Cl substituting for Cu at the (211) twin boundary in θ-CuAl2 (solute coverage 1.36 atoms/nm²) was studied in r2SCAN (remark: not checked against measurements; may include another fault beside the boundary), where its segregation energy from the same sort of site in bulk CuAl2 (negative if bound) (most stable site) equals -1.10 eV.